HSE06@PBE predicts that the (11-20) surface of Al3As2Sb (P3m1) (8.3 Å film) has an ionization energy of 5.45 eV.

PBE predicts that a (010) slab of orthorhombic SiO2 (Pna2_1, #33) (14.3 Å film) has a surface energy of 1.87 J/m2. Experimentally, SiO2 (phase not stated) has a mean surface energy of 0.307 J/m² (silica).

SevenNet-l3i5 (machine-learned potential) predicts that rhombohedral ZnInAlO4 (R3m, #160) has a formation energy of -2.04 eV/atom.

PET-OMat-S+D3(BJ) (machine-learned potential) predicts that the (11-20) surface of InGa2Al2Sb5 (R3m) (4.4 Å film) has a surface energy of 0.57 J/m2.

PBE gives the (111) surface of fluorite-type CoSi2 (Fm-3m) (12.3 Å film) a work function of 5.00 eV. In experiments on CoSi2 (Fm-3m), the work function is 4.62 eV (polycrystal).

PW91 predicts that a (100) slab of orthorhombic Cu2NiSn (Pmmn, #59) (8.6 Å film) has a work function of 4.55 eV.

PBE+D3(BJ) gives a sheet of TiS2 (P-3m1) (1 layer) a work function of 5.71 eV.

revPBE gives a (010) slab of orthorhombic CoNiCu (Imm2, #44) (8.8 Å film) a calculated band gap of 0.00 eV.